Computed values

HSE06 hybrid DFT run on a Si dangling bond (backed by three Si) near the interface of SiO2 on Si(001) under 1.5% biaxial tension, 0.9 Å into the Si from interface 2 (remark: one site in one model; this method failed its lab check) finished: vertical trap level ET − EV(Si) for charge 0 → -1 = 1.07 eV, relaxation energy after the vertical transition from charge 0 to -1 = 0.19 eV, vertical trap level ET − EV(Si) for charge -1 → 0 = 0.58 eV, relaxation energy after the vertical transition from charge -1 to 0 = 0.30 eV, configuration coordinate displacement ΔQ for the 0/-1 transition = 2.3 amu^½ Å